| formula | symmetry | system | method | mean atomic volume [Å³ per atom] |
|---|---|---|---|---|
| GaB2N2P | P3m1 | at p = 16 GPa | GGA-PBEsol | 9.0 |